{"formula": "Tl3NbSe2S2", "sg": "Fmm2", "xc": "r²SCAN+rVV10", "shortest Nb–S bond length [angstrom]": 2.27, "shortest Nb–Se bond length [angstrom]": 2.42, "shortest Tl–S bond length [angstrom]": 3.08}